Calculated properties

second transition state in the aqueous cleavage of the Si-N bond of Si(NH2)3-NH2 (a cluster model of silicon nitride) by F⁻, 3 further explicit waters, etchant at 1 mol/L, associative path; at this point: H transfer by B3LYP-D4/C-PCM → Si–N distance to the leaving group 1.905 angstrom, absolute value of the imaginary frequency 1033 cm-1
isolated W adatom on the bare AlN(10-10) surface by r2SCAN+rVV10 → minimum adatom–N distance in the ground-state adsorption geometry 2.07 angstrom, Δz from the clean surface's topmost atom, at the most stable binding site 1.47 angstrom, net Bader charge at the lowest-energy adsorption site 0.04 e, absolute value of the Hirshfeld-projected spin moment on the adatom, most stable site 2.04 Bohr magnetons
Si3Ge (P-4m2) doped with boron to 7.5×10²⁰ cm⁻³ (6.25% of the germanium sites), ordered alloy phase, periodic dopants in the neutral charge state, lattice vectors of the r2SCAN-relaxed undoped host by r2SCAN (remark: the same calculation in HSE06 missed its lab check) → relative spin-orbit correction to the hole conductivity mass (host bands held rigid, equal hole density) 5 %
C40 VSi2(0001) / 7 atomic planes of Ta-terminated rock-salt TaN(111) / C40 VSi2(0001) junction, stacking sequence from the bottom, 3:7:3 surface-cell match, coherency strain at most 3.1%, relative azimuthal rotation of close-packed rows between neighbours 18° then 18° by r2SCAN (remark: this method missed its lab check; an idealized interface) → W_ad (TaN/upper VSi2) 4.67 J m-2
GaN (10-10) surface, otherwise clean, reaction CH3* + H* → CH4(g) (recombinative desorption) at two bonded surface atoms (Ga-CH3 and N-H), periodic surface cell, 1.32 nm² by HSE06-D3(BJ)//r2SCAN+rVV10 (remark: r2SCAN+rVV10 missed its lab check on barriers) → forward activation energy 2.45 eV, activation energy of the reverse reaction starting from the adsorbed products 1.00 eV
cleavage of adsorbed TaNCl4 into adsorbed TaCl4 and one N adatom on the N-terminated (10-11) face of epsilon-TaN by RPBE//rev-vdW-DF2 (remark: this method puts whole depositions too far uphill) → ΔE_rxn (species adsorbed separately) -0.62 eV
the reaction SiH2OC(CH3)(CHC(CH3)(O))* → SiHOC(CH3)(CHC(CH3)(O))* + H* on Ir(211) by rev-vdW-DF2 (remark: the saddle is mainly another motion than the bond's breaking) → silicon-hydrogen distance in the activated complex (bond being broken) 1.52 angstrom, abs(ν_imag) at the TS, rigid slab 78 cm-1, transition-state net Bader charge of the adsorbate 0.27 e, ZPE(TS) − ZPE(reactant state) -0.03 eV
reaction SiOCH(CH2N(CH3)2)(CH3)* → dmap* + Si* on Cu(111), dmap: 1-dimethylamino-2-propoxide by RPBE//rev-vdW-DF2 → energy barrier for the surface reaction from the adsorbed initial state 1.57 eV
amorphous InGaZnO_x (In/Ga/Zn molar ratio 4/2/3), Zn atom (bonded to 3 O and 1 H; to 4 O without the defect; 1.96 Å from the defect) at an O vacancy holding one H (charge +1; as H on metal; the missing O was bonded to 1 In, 1 Ga and 2 Zn; nearest metals Ga at 1.7 Å, Zn at 2.1 Å, In at 2.5 Å, Zn at 2.8 Å and Zn at 3.5 Å) by r2SCAN (remark: such values missed their lab check; a learned potential made the glass) → zinc-67 quadrupolar coupling C_Q -41.1 MHz, electric field gradient asymmetry parameter 0.48
bixbyite In2O3 (space group Ia-3), P on In's site, on the 24d site with 6 O neighbours at a mean 2.19 Å by HSE06 → nearest-neighbour distance d_NN of P (neighbour: O), charge +2 1.55 angstrom, P displacement from the ideal lattice site, charge state +2 0.46 angstrom
bare a-InGaZnO4 surface, O atom (bonded to C, and to Ga of the surface) of intact adsorbed CO2, coverage = 0.86/nm2 by r2SCAN on r2SCAN+rVV10 geometries (remark: one small patch, and a learned potential made the glass; a bond of the surface opens) → Bader charge on O in the ground state -1.22 e, Bader charge on O in the core-hole state, including the charge of the hole -0.69 e, adsorbate Bader electron gain in the core-hole state (overstates charge transfer) 0.39
the reaction Ti(NH2)CpCl* → Ti(NH2)(Cp)* + Cl* on N/Ti-terminated TiN(100) by rev-vdW-DF2 (remark: this method missed its lab check) → energy barrier for the surface reaction from the adsorbed initial state 0.84 eV
an isolated pair of neutral Ne and S atoms, lowest electronic state found by scalar-relativistic r2SCAN → E(HOMO) at a distance of 0.35 Å -2.79 eV, E(HOMO) at a distance of 0.4 Å -3.79 eV, E(HOMO) at a distance of 0.45 Å -4.63 eV, E(HOMO) at a distance of 0.5 Å -5.08 eV, E(HOMO) at a distance of 0.6 Å -5.50 eV, E(HOMO) at a distance of 0.7 Å -4.88 eV
NHNH* → 2 NH* on Mo(110) by harmonic transition-state theory on rev-vdW-DF2 (remark: this method missed its lab check on barriers) → log10 of the rate constant of the forward reaction in s⁻¹ at 200 °C 11.5, log10 of the rate constant of the forward reaction in s⁻¹ at 300 °C 11.9, log10 of the rate constant of the forward reaction in s⁻¹ at 400 °C 12.1, log₁₀(k_−1/s⁻¹), reverse step, per site with θ = 1 for each reacting adsorbate, T = 300 °C -10.3, log10 of the reaction probability per gas-surface collision at 300 °C 0.0
vacuum-separated ZrO2 (111) slab containing 5 cation planes and constructed from the non-centrosymmetric orthorhombic structure (space group Pca2_1), polar axis: c, cell area: 46 Å², adsorbed H2O: 3 per face, H⁺ moved from positive to negative face: 1 by r2SCAN+rVV10 (remark: not checked against measurements) → γ_surf (mean of both faces, relative to the crystal and free H2O at 0 K) 0.0 J m-2, energy measured from the monoclinic (P21/c) bulk and a reservoir of free H2O at 0 K 41.2 meV per cation, E(parent bulk) − E(monoclinic P21/c bulk) 34.8 meV per cation, cumulative H2O adsorption energy per cell on the initially bare film (negative if energetically favoured) -8.947 eV
a-Al2O3, reaction Al-O + H2S → Al-SH + H-O of one molecule with one Al-O bond, for one representative 1.82 Å Al–O bond, attacked Al coordinated by 5 O, leaving O by 3 Al, at 118° and 132° to the breaking bond by PBE0-D3(BJ) on r2SCAN+rVV10 geometries (remark: a learned potential made the glass) → calculated E_g(Γ) before the molecule arrives 6.23 eV, calculated supercell band gap at Γ with the unreacted molecule nearby 6.24 eV